Computed values

Formula; Symmetry; System; Theory; Remark; Energy of formation [eV]
BaIrRhO6; P312; neutral O interstitial, 27-atom cell, from the pure elements; TM; doubtful: it includes the strain energy of another functional's geometry; 0.72